Relaxed structures from a DFT study of atomic O adsorbed on Al/Rh-terminated RhAl(110) precovered with 6.9 Al(CH3) per nm²

They can include metastable forms and reference structures, such as a clean host or a free molecule. Learned potentials proposed many of the starting structures, and made any amorphous part.

A slab (Al39C7H21ORh32), relaxed in rev-vdW-DF2 with the first 32 atoms held:
100
Lattice="10.3569 0 0 -3.4523 9.7646 0 0 0 25" pbc="T T F"
Rh 0.863 1.221 6
Al 3.452 1.221 6
Rh 6.042 1.221 6
Al 8.631 1.221 6
Al 0 3.662 6
Rh 2.589 3.662 6
Al 5.178 3.662 6
Rh 7.768 3.662 6
Rh -0.863 6.103 6
Al 1.726 6.103 6
Rh 4.315 6.103 6
Al 6.905 6.103 6
Al -1.726 8.544 6
Rh 0.863 8.544 6
Al 3.452 8.544 6
Rh 6.042 8.544 6
Al 0 0 8.114
Rh 2.589 0 8.114
Al 5.178 0 8.114
Rh 7.768 0 8.114
Rh -0.863 2.441 8.114
Al 1.726 2.441 8.114
Rh 4.315 2.441 8.114
Al 6.905 2.441 8.114
Al -1.726 4.882 8.114
Rh 0.863 4.882 8.114
Al 3.452 4.882 8.114
Rh 6.042 4.882 8.114
Rh -2.589 7.324 8.114
Al 0 7.324 8.114
Rh 2.589 7.324 8.114
Al 5.179 7.324 8.114
Rh 0.86 1.217 10.241
Al 3.45 1.223 10.234
Rh 6.033 1.223 10.239
Al 8.627 1.223 10.22
Al 0.008 3.656 10.219
Rh 2.591 3.665 10.241
Al 5.176 3.667 10.226
Rh 7.798 3.664 10.248
Rh -0.855 6.074 10.249
Al 1.722 6.105 10.22
Rh 4.292 6.115 10.213
Al 6.913 6.098 10.2
Al -1.732 8.544 10.227
Al 3.45 8.546 10.216
Rh 0.858 8.551 10.239
Rh 6.023 8.561 10.213
Al 1.744 2.428 12.299
Al 6.879 2.455 12.275
Al 3.449 4.897 12.335
Rh 5.955 4.875 12.306
Al -0.021 7.343 12.278
Al 5.205 7.305 12.29
Rh -2.608 7.408 12.312
Al 1.741 9.754 12.341
Al 6.89 9.762 12.337
Rh 9.501 2.418 12.438
Al -1.657 4.833 12.422
Rh 0.886 4.881 12.438
Rh 2.595 7.332 12.431
Rh 4.309 9.755 12.43
Rh 2.611 0.014 12.477
Rh 4.311 2.418 12.478
O 7.691 5.543 13.661
Al 5.207 3.811 14.319
Al -1.847 8.471 14.321
Al 3.508 1.185 14.409
Al 8.413 1.369 14.355
Al 0.179 3.532 14.366
Al 1.519 6.251 14.356
Al 3.649 8.405 14.363
C 5.319 4.324 16.211
C -2.263 8.197 16.221
C 7.996 1.675 16.264
C 0.65 3.19 16.258
H 5.94 5.231 16.287
C 1.103 6.524 16.27
H 7.511 7.268 16.32
C 4.073 8.11 16.269
C 3.716 1.026 16.365
H 6.98 1.326 16.509
H 0.603 2.113 16.488
H 8.056 2.746 16.509
H 1.672 3.536 16.478
H 0.097 6.144 16.506
H 4.031 7.039 16.517
H 1.134 7.59 16.541
H 5.09 8.464 16.497
H 4.508 0.286 16.58
H 4.319 4.557 16.618
H -2.874 9.029 16.611
H 4.011 1.97 16.844
H 2.8 0.669 16.859
H 8.691 1.144 16.933
H 5.762 3.549 16.852
H 1.815 6.001 16.928
H -1.371 8.117 16.858
H 3.382 8.634 16.947
H -0.025 3.703 16.961

A slab (Al39C7H21ORh32), relaxed in rev-vdW-DF2 with the first 32 atoms held:
100
Lattice="10.3569 0 0 -3.4523 9.7646 0 0 0 25" pbc="T T F"
Rh 0.863 1.221 6
Al 3.452 1.221 6
Rh 6.042 1.221 6
Al 8.631 1.221 6
Al 0 3.662 6
Rh 2.589 3.662 6
Al 5.178 3.662 6
Rh 7.768 3.662 6
Rh -0.863 6.103 6
Al 1.726 6.103 6
Rh 4.315 6.103 6
Al 6.905 6.103 6
Al -1.726 8.544 6
Rh 0.863 8.544 6
Al 3.452 8.544 6
Rh 6.042 8.544 6
Al 0 0 8.114
Rh 2.589 0 8.114
Al 5.178 0 8.114
Rh 7.768 0 8.114
Rh -0.863 2.441 8.114
Al 1.726 2.441 8.114
Rh 4.315 2.441 8.114
Al 6.905 2.441 8.114
Al -1.726 4.882 8.114
Rh 0.863 4.882 8.114
Al 3.452 4.882 8.114
Rh 6.042 4.882 8.114
Rh -2.589 7.324 8.114
Al 0 7.324 8.114
Rh 2.589 7.324 8.114
Al 5.179 7.324 8.114
Al 3.388 1.221 10.234
Rh 6.019 1.201 10.171
Rh 7.796 3.648 10.184
Rh 2.575 3.699 10.198
Al 5.213 3.683 10.233
Rh -0.86 6.133 10.17
Rh 4.335 6.099 10.232
Al 6.879 6.075 10.244
Rh 6 8.542 10.195
Rh 0.851 8.555 10.179
Al 8.615 1.239 10.263
Rh 0.837 1.254 10.294
Al -0.001 3.699 10.309
Al 1.757 6.163 10.335
Al 3.401 8.48 10.311
Al -1.762 8.606 10.264
Rh 4.251 2.472 12.244
Al -0.227 7.442 12.24
Al 4.926 0.164 12.293
Al 6.785 2.296 12.292
Al 3.544 4.864 12.324
Al -1.623 5.031 12.269
Rh 7.655 7.341 12.276
Rh 4.231 9.697 12.308
Al 6.71 9.756 12.311
Al 1.688 2.634 12.364
Rh 6.226 4.752 12.383
Rh 0.945 5.049 12.406
Rh 9.378 2.528 12.552
Al 5.063 7.215 12.565
Rh 2.096 7.733 12.899
Rh 2.17 0.195 13.214
O 4.084 6.019 13.686
Al 7.838 3.662 14.256
Al 0.313 1.645 14.478
Al 3.588 1.817 14.459
Al 2.354 5.898 14.474
Al -2.599 8.246 14.485
Al 3.463 9.108 14.468
Al 0.426 8.543 14.585
H 5.963 7.48 16.14
C 7.563 3.89 16.189
C 7 7.839 16.256
C 0.194 1.921 16.431
C 3.967 2.072 16.377
H 6.693 4.538 16.372
C 2.449 5.454 16.384
C 3.67 9.48 16.39
H 4.811 2.757 16.547
C 0.117 8.032 16.481
H 8.136 0.079 16.612
H 3.243 4.712 16.553
H -0.208 6.982 16.573
H 6.41 0.491 16.716
H 7.394 2.925 16.692
H 0.459 2.965 16.666
H 8.448 4.356 16.651
H 7.574 7.018 16.715
H 9.54 1.75 16.828
H 1.51 5.057 16.797
H 4.199 1.111 16.865
H 3.084 2.481 16.892
H 0.893 1.267 16.976
H 2.713 6.351 16.969
H 3.491 8.586 17.007
H -0.642 8.667 16.963
H 7.001 8.686 16.956
H 1.051 8.127 17.056
